Si dangling bond back-bonded to three O atoms near the interface of SiO$_{2}$ on Si$_{0.75}$Ge$_{0.25}$(110) strained to Si, 4.3 Å into the amorphous SiO2 from interface 2, total charge +1, reaction: Si-H + H on an anion → bare Si + H2; r²SCAN (remark: one path at one site in one model; only H's modes are counted; the same calculation in HSE06 missed its lab check); ΔE$_{ZPE}$‡ (forward, H) -0.147 eV; zero-point vibrational energy (ZPVE) correction to the forward barrier height, deuterium case -0.104 eV; zero-point vibrational energy correction to the reverse activation barrier, ordinary hydrogen (¹H) -0.027 eV; ZPE(transition state) − ZPE(final state) for deuterium -0.019 eV; ZPE correction to the reaction energy (H) -0.120 eV; ZPE(final state) − ZPE(initial state), D isotope -0.085 eV
an O vacancy near the interface of amorphous HfO2 on amorphous In2O3, 0.6 Å into the amorphous In2O3 from interface 1, total charge +1, reaction: H in the O vacancy → the vacancy + H on a nearby anion; r²SCAN (remark: one path at one site in one model; the products have a lower arrangement; only H's modes are counted; not checked against measurements); ΔE$_{ZPE}$‡ (forward, H) -0.069 eV; zero-point vibrational energy (ZPVE) correction to the forward barrier height, deuterium case -0.049 eV; zero-point vibrational energy correction to the reverse activation barrier, ordinary hydrogen (¹H) -0.191 eV; ZPE(transition state) − ZPE(final state) for deuterium -0.135 eV; ZPE correction to the reaction energy (H) 0.122 eV; ZPE(final state) − ZPE(initial state), D isotope 0.087 eV
Si dangling bond with two Si and one O back bonds near the interface of Si(001) with a HfO$_{2}$/SiO$_{2}$ stack, 0.6 Å into the Si from interface 1, the upper (001) face of Si against SiO2, total charge 0, reaction: Si• + H2 → Si-H + H; r²SCAN (remark: one path at one site in one model; the released atom ends up bonded, not free; only H's modes are counted; the same calculation in HSE06 missed its lab check); ΔE$_{ZPE}$‡ (forward, H) -0.140 eV; zero-point vibrational energy (ZPVE) correction to the forward barrier height, deuterium case -0.099 eV; zero-point vibrational energy correction to the reverse activation barrier, ordinary hydrogen (¹H) -0.147 eV; ZPE(transition state) − ZPE(final state) for deuterium -0.104 eV; ZPE correction to the reaction energy (H) 0.008 eV; ZPE(final state) − ZPE(initial state), D isotope 0.005 eV
•Ge≡Ge3 defect near the GeO$_{2}$/Ge(001) interface, 0.9 Å into the Ge from interface 1, total charge +1, reaction: Ge-H + H on an anion → bare Ge + H2; r²SCAN (remark: one path at one site in one model; the end is hardly a minimum; a lower spin state wasn't relaxed; only H's modes are counted; not checked against measurements); ΔE$_{ZPE}$‡ (forward, H) -0.143 eV; zero-point vibrational energy (ZPVE) correction to the forward barrier height, deuterium case -0.101 eV; zero-point vibrational energy correction to the reverse activation barrier, ordinary hydrogen (¹H) -0.010 eV; ZPE(transition state) − ZPE(final state) for deuterium -0.007 eV; ZPE correction to the reaction energy (H) -0.132 eV; ZPE(final state) − ZPE(initial state), D isotope -0.094 eV
regular O atom near the interface of amorphous Al2O3 on ZnO(11-20), 5.3 Å into the amorphous Al2O3 from interface 1, total charge +1, reaction: O-H → H on another O, sought towards the channel's middle; r²SCAN (remark: one path at one site in one model; may include a change elsewhere in the stack; only H's modes are counted; not checked against measurements); ΔE$_{ZPE}$‡ (forward, H) -0.139 eV; zero-point vibrational energy (ZPVE) correction to the forward barrier height, deuterium case -0.098 eV; zero-point vibrational energy correction to the reverse activation barrier, ordinary hydrogen (¹H) -0.136 eV; ZPE(transition state) − ZPE(final state) for deuterium -0.096 eV; ZPE correction to the reaction energy (H) -0.003 eV; ZPE(final state) − ZPE(initial state), D isotope -0.002 eV
V_O near the a-SiO$_{2}$/a-InGaZnO$_{4}$ interface, model 2, 0.4 Å into the amorphous SiO2 from interface 1, total charge +1, reaction: H in the O vacancy → the vacancy + H on a nearby anion; r²SCAN (remark: one path at one site in one model; may include a change elsewhere in the stack; the products have a lower arrangement; only H's modes are counted; not checked against measurements); ΔE$_{ZPE}$‡ (forward, H) -0.088 eV; zero-point vibrational energy (ZPVE) correction to the forward barrier height, deuterium case -0.062 eV; zero-point vibrational energy correction to the reverse activation barrier, ordinary hydrogen (¹H) -0.176 eV; ZPE(transition state) − ZPE(final state) for deuterium -0.125 eV; ZPE correction to the reaction energy (H) 0.088 eV; ZPE(final state) − ZPE(initial state), D isotope 0.063 eV
V_O defect in the interface region of a-Al$_{2}$O$_{3}$ on a-InGaZn$_{4}$O$_{7}$, 2.1 Å into the amorphous Al2O3 from interface 2, total charge +2, reaction: H in the O vacancy + H on a nearby anion → the vacancy + H2; r²SCAN (remark: one path at one site in one model; the products have a lower arrangement; only H's modes are counted; not checked against measurements); ΔE$_{ZPE}$‡ (forward, H) -0.124 eV; zero-point vibrational energy (ZPVE) correction to the forward barrier height, deuterium case -0.088 eV; zero-point vibrational energy correction to the reverse activation barrier, ordinary hydrogen (¹H) -0.035 eV; ZPE(transition state) − ZPE(final state) for deuterium -0.025 eV; ZPE correction to the reaction energy (H) -0.089 eV; ZPE(final state) − ZPE(initial state), D isotope -0.063 eV
•Si≡Si3 defect near the Al$_{2}$O$_{3}$/Si(001) interface, 0.9 Å into the Si from interface 1, the upper (001) face of Si against Al2O3, total charge +1, reaction: Si-H + H in a bond of the channel → bare Si + H2; r²SCAN (remark: one path at one site in one model; an end point may not be fully relaxed; more than one step, with one saddle converged; the path dips below its start; the path dips below its end; only H's modes are counted; the same calculation in HSE06 missed its lab check); ΔE$_{ZPE}$‡ (forward, H) -0.062 eV; zero-point vibrational energy (ZPVE) correction to the forward barrier height, deuterium case -0.044 eV; zero-point vibrational energy correction to the reverse activation barrier, ordinary hydrogen (¹H) -0.033 eV; ZPE(transition state) − ZPE(final state) for deuterium -0.023 eV; ZPE correction to the reaction energy (H) -0.030 eV; ZPE(final state) − ZPE(initial state), D isotope -0.021 eV
dangling bond on an N atom bonded to two Si, near the Si$_{2}$N$_{2}$O–Si(001) interface, 3.2 Å into the amorphous Si2N2O from interface 2, total charge +1, reaction: N-H + H on an anion → bare N + H2; r²SCAN (remark: one path at one site in one model; an end point may not be fully relaxed; more than one step, with one saddle converged; the path dips below its start; the path dips below its end; the reactants have a lower arrangement; only H's modes are counted, with one too many at the saddle; not checked against measurements); ΔE$_{ZPE}$‡ (forward, H) -0.114 eV; zero-point vibrational energy (ZPVE) correction to the forward barrier height, deuterium case -0.081 eV; zero-point vibrational energy correction to the reverse activation barrier, ordinary hydrogen (¹H) 0.036 eV; ZPE(transition state) − ZPE(final state) for deuterium 0.025 eV; ZPE correction to the reaction energy (H) -0.150 eV; ZPE(final state) − ZPE(initial state), D isotope -0.106 eV
host O atom near the interface of a-HfO$_{2}$ on a-InGaZn$_{4}$O$_{7}$, 0.8 Å into the amorphous HfO2 from interface 2, total charge +1, reaction: O-H → H on another O, sought towards the channel's middle; r²SCAN (remark: one path at one site in one model; only H's modes are counted; not checked against measurements); ΔE$_{ZPE}$‡ (forward, H) -0.132 eV; zero-point vibrational energy (ZPVE) correction to the forward barrier height, deuterium case -0.093 eV; zero-point vibrational energy correction to the reverse activation barrier, ordinary hydrogen (¹H) -0.144 eV; ZPE(transition state) − ZPE(final state) for deuterium -0.102 eV; ZPE correction to the reaction energy (H) 0.012 eV; ZPE(final state) − ZPE(initial state), D isotope 0.009 eV
Ga dangling bond back-bonded to three N atoms near the Al$_{2}$SiO$_{5}$/GaN(0001) interface, 0.9 Å into the GaN from interface 1, the Ga face, (0001), of GaN against Al2SiO5, total charge 0, reaction: Ga• + HF → Ga-F + H; r²SCAN (remark: one path at one site in one model; the start is hardly a minimum; only H's modes are counted, with one too many at the saddle; not checked against measurements); ΔE$_{ZPE}$‡ (forward, H) -0.059 eV; zero-point vibrational energy (ZPVE) correction to the forward barrier height, deuterium case -0.042 eV; zero-point vibrational energy correction to the reverse activation barrier, ordinary hydrogen (¹H) 0.047 eV; ZPE(transition state) − ZPE(final state) for deuterium 0.034 eV; ZPE correction to the reaction energy (H) -0.106 eV; ZPE(final state) − ZPE(initial state), D isotope -0.075 eV
•N≡Ga3 center near the Si$_{3}$N$_{4}$ interface with polar GaN surfaces, 1.0 Å into the GaN from interface 2, the N face, (000-1), of GaN against Si3N4, total charge +1, reaction: N-H + H on an anion → bare N + H2; r²SCAN (remark: one path at one site in one model; the bonds that change differ from those named; the end was held apart, and is no minimum; a doubtful saddle; no saddle lies above both ends; more than one step, with one saddle converged; the path dips below its start; a lower spin state wasn't relaxed; only H's modes are counted; not checked against measurements); ΔE$_{ZPE}$‡ (forward, H) -0.235 eV; zero-point vibrational energy (ZPVE) correction to the forward barrier height, deuterium case -0.166 eV; zero-point vibrational energy correction to the reverse activation barrier, ordinary hydrogen (¹H) 0.000 eV; ZPE(transition state) − ZPE(final state) for deuterium 0.000 eV; ZPE correction to the reaction energy (H) -0.235 eV; ZPE(final state) − ZPE(initial state), D isotope -0.166 eV
V_N near the Si$_{3}$N$_{4}$/Al$_{0.25}$Ga$_{0.75}$N interface on the polar faces of Al$_{0.25}$Ga$_{0.75}$N, 1.4 Å into the Al0.25Ga0.75N from interface 1, the metal face, (0001), of Al0.25Ga0.75N against Si3N4, total charge +2, reaction: H in the N vacancy → the vacancy + H on a nearby anion; r²SCAN (remark: one path at one site in one model; the products have a lower arrangement; only H's modes are counted; not checked against measurements); ΔE$_{ZPE}$‡ (forward, H) -0.006 eV; zero-point vibrational energy (ZPVE) correction to the forward barrier height, deuterium case -0.004 eV; zero-point vibrational energy correction to the reverse activation barrier, ordinary hydrogen (¹H) -0.156 eV; ZPE(transition state) − ZPE(final state) for deuterium -0.110 eV; ZPE correction to the reaction energy (H) 0.150 eV; ZPE(final state) − ZPE(initial state), D isotope 0.106 eV
Si₂Ge≡Si• defect at a HfO$_{2}$/SiO$_{2}$ dielectric on Si$_{0.5}$Ge$_{0.5}$(001) pseudomorphic to Si, 0.5 Å into the Si0.5Ge0.5 from interface 1, the upper (001) face of Si0.5Ge0.5 against SiO2, total charge 0, reaction: Si• + H2 → Si-H + H; r²SCAN (remark: one path at one site in one model; the bonds that change differ from those named; the released atom ends up bonded, not free; only H's modes are counted; the same calculation in HSE06 missed its lab check); ΔE$_{ZPE}$‡ (forward, H) -0.144 eV; zero-point vibrational energy (ZPVE) correction to the forward barrier height, deuterium case -0.102 eV; zero-point vibrational energy correction to the reverse activation barrier, ordinary hydrogen (¹H) -0.169 eV; ZPE(transition state) − ZPE(final state) for deuterium -0.120 eV; ZPE correction to the reaction energy (H) 0.025 eV; ZPE(final state) − ZPE(initial state), D isotope 0.018 eV
a Ga dangling bond (backed by two As and one O) near the interface of Al2O3 on Ga-terminated GaAs(001), 0.8 Å into the GaAs from interface 1, the upper cation-terminated (001) face of GaAs against Al2O3, total charge 0, reaction: Ga• + H2 → Ga-H + H; r²SCAN (remark: one path at one site in one model; the released atom ends up bonded, not free; the H2 is bound to the site; only H's modes are counted; not checked against measurements); ΔE$_{ZPE}$‡ (forward, H) -0.141 eV; zero-point vibrational energy (ZPVE) correction to the forward barrier height, deuterium case -0.100 eV; zero-point vibrational energy correction to the reverse activation barrier, ordinary hydrogen (¹H) -0.079 eV; ZPE(transition state) − ZPE(final state) for deuterium -0.056 eV; ZPE correction to the reaction energy (H) -0.062 eV; ZPE(final state) − ZPE(initial state), D isotope -0.044 eV
regular Hf-O bond near the interface of HfO2 on Si(001), 1.7 Å into the amorphous HfO2 from interface 1, the upper (001) face of Si against HfO2, total charge 0, reaction: among the atoms of Hf-O + H2, a step that breaks Si-O and H-H and forms Si-H, O-Hf and O-H; r²SCAN (remark: one path at one site in one model; a more direct path may be much lower; an end point may not be fully relaxed; more than one step, with one saddle converged; the path dips below its start; only H's modes are counted, with one too many at the saddle; not checked against measurements); ΔE$_{ZPE}$‡ (forward, H) 0.109 eV; zero-point vibrational energy (ZPVE) correction to the forward barrier height, deuterium case 0.077 eV; zero-point vibrational energy correction to the reverse activation barrier, ordinary hydrogen (¹H) -0.013 eV; ZPE(transition state) − ZPE(final state) for deuterium -0.009 eV; ZPE correction to the reaction energy (H) 0.121 eV; ZPE(final state) − ZPE(initial state), D isotope 0.086 eV
near-interface V_O in a Hf$_{0.5}$Zr$_{0.5}$O$_{2}$/SiO$_{2}$/Si(001) heterostructure, 1.1 Å into the amorphous Hf0.5Zr0.5O2 from interface 2, the first interface of SiO2 with Hf0.5Zr0.5O2, total charge +1, reaction: H in the O vacancy → the vacancy + H on a nearby anion; r²SCAN (remark: one path at one site in one model; only H's modes are counted, with one too many at the saddle; not checked against measurements); ΔE$_{ZPE}$‡ (forward, H) 0.057 eV; zero-point vibrational energy (ZPVE) correction to the forward barrier height, deuterium case 0.040 eV; zero-point vibrational energy correction to the reverse activation barrier, ordinary hydrogen (¹H) -0.074 eV; ZPE(transition state) − ZPE(final state) for deuterium -0.053 eV; ZPE correction to the reaction energy (H) 0.131 eV; ZPE(final state) − ZPE(initial state), D isotope 0.093 eV
N dangling bond (back-bonded to two Si) near the nitrided SiO$_{2}$/Si(001) interface, 1.9 Å into the amorphous SiO2 from interface 2, total charge -1, reaction: N-H + H in a bond of the channel → bare N + H2; r²SCAN (remark: one path at one site in one model; the bonds that change differ from those named; only H's modes are counted; not checked against measurements); ΔE$_{ZPE}$‡ (forward, H) -0.141 eV; zero-point vibrational energy (ZPVE) correction to the forward barrier height, deuterium case -0.100 eV; zero-point vibrational energy correction to the reverse activation barrier, ordinary hydrogen (¹H) -0.108 eV; ZPE(transition state) − ZPE(final state) for deuterium -0.076 eV; ZPE correction to the reaction energy (H) -0.033 eV; ZPE(final state) − ZPE(initial state), D isotope -0.023 eV
•N≡Ga3 center near the SiO$_{2}$ interface with polar GaN surfaces, 0.8 Å into the GaN from interface 2, the N face, (000-1), of GaN against SiO2, total charge +1, reaction: N-H + H on an anion → bare N + H2; r²SCAN (remark: one path at one site in one model; only H's modes are counted; not checked against measurements); ΔE$_{ZPE}$‡ (forward, H) -0.240 eV; zero-point vibrational energy (ZPVE) correction to the forward barrier height, deuterium case -0.170 eV; zero-point vibrational energy correction to the reverse activation barrier, ordinary hydrogen (¹H) -0.020 eV; ZPE(transition state) − ZPE(final state) for deuterium -0.014 eV; ZPE correction to the reaction energy (H) -0.220 eV; ZPE(final state) − ZPE(initial state), D isotope -0.156 eV
Si dangling bond (backed by two N and one O) near the interface of SiO2 on Si3N4, 0.7 Å into the amorphous Si3N4 from interface 2, total charge 0, reaction: Si-H → bare Si + H on a nearby anion; r²SCAN (remark: one path at one site in one model; more than one step, with one saddle converged; only H's modes are counted; not checked against measurements); ΔE$_{ZPE}$‡ (forward, H) -0.086 eV; zero-point vibrational energy (ZPVE) correction to the forward barrier height, deuterium case -0.061 eV; zero-point vibrational energy correction to the reverse activation barrier, ordinary hydrogen (¹H) -0.140 eV; ZPE(transition state) − ZPE(final state) for deuterium -0.099 eV; ZPE correction to the reaction energy (H) 0.054 eV; ZPE(final state) − ZPE(initial state), D isotope 0.038 eV
V_O defect in the interface region of a-Al$_{2}$O$_{3}$ on a-SiO$_{2}$, 0.6 Å into the amorphous Al2O3 from interface 1, total charge +2, reaction: H in the O vacancy + H on a nearby anion → the vacancy + H2; r²SCAN (remark: one path at one site in one model; the H2 is bound to the site; only H's modes are counted; not checked against measurements); ΔE$_{ZPE}$‡ (forward, H) -0.157 eV; zero-point vibrational energy (ZPVE) correction to the forward barrier height, deuterium case -0.111 eV; zero-point vibrational energy correction to the reverse activation barrier, ordinary hydrogen (¹H) -0.045 eV; ZPE(transition state) − ZPE(final state) for deuterium -0.032 eV; ZPE correction to the reaction energy (H) -0.112 eV; ZPE(final state) − ZPE(initial state), D isotope -0.079 eV
V_O near the m-HfO$_{2}$(001)/a-SiO$_{2}$ interface, 5.9 Å into the monoclinic HfO2 from interface 1, total charge +1, reaction: H in the O vacancy → the vacancy + H on a nearby anion; r²SCAN (remark: one path at one site in one model; a doubtful saddle; no saddle lies above both ends; only H's modes are counted; not checked against measurements); ΔE$_{ZPE}$‡ (forward, H) 0.043 eV; zero-point vibrational energy (ZPVE) correction to the forward barrier height, deuterium case 0.030 eV; zero-point vibrational energy correction to the reverse activation barrier, ordinary hydrogen (¹H) 0.000 eV; ZPE(transition state) − ZPE(final state) for deuterium 0.000 eV; ZPE correction to the reaction energy (H) 0.043 eV; ZPE(final state) − ZPE(initial state), D isotope 0.030 eV
V_O defect in the interface region of a-Al$_{2}$O$_{3}$ on a-InGa$_{3}$Zn$_{2}$O$_{8}$, 0.4 Å into the amorphous Al2O3 from interface 2, total charge 0, reaction: among the atoms of the O vacancy + H2, a step that breaks Ga-H, Zn-O, Zn-O, O-Al and O-H and forms Ga-H, Zn-O, Zn-O, O-Al, Al-H, Al-O and Al-H; r²SCAN (remark: one path at one site in one model; a more direct path may be much lower; only H's modes are counted, with one too many at the saddle; not checked against measurements); ΔE$_{ZPE}$‡ (forward, H) -0.116 eV; zero-point vibrational energy (ZPVE) correction to the forward barrier height, deuterium case -0.082 eV; zero-point vibrational energy correction to the reverse activation barrier, ordinary hydrogen (¹H) -0.039 eV; ZPE(transition state) − ZPE(final state) for deuterium -0.027 eV; ZPE correction to the reaction energy (H) -0.077 eV; ZPE(final state) − ZPE(initial state), D isotope -0.054 eV
near-interface Si dangling bond with two C and one N back-bonds at nitrided SiO2 on 4H-SiC(11-20), 0.6 Å into the 4H-SiC from interface 1, total charge +1, reaction: Si-H + H on an anion → bare Si + H2; r²SCAN (remark: one path at one site in one model; only H's modes are counted; the same calculation in HSE06 missed its lab check); ΔE$_{ZPE}$‡ (forward, H) -0.173 eV; zero-point vibrational energy (ZPVE) correction to the forward barrier height, deuterium case -0.122 eV; zero-point vibrational energy correction to the reverse activation barrier, ordinary hydrogen (¹H) 0.008 eV; ZPE(transition state) − ZPE(final state) for deuterium 0.006 eV; ZPE correction to the reaction energy (H) -0.181 eV; ZPE(final state) − ZPE(initial state), D isotope -0.128 eV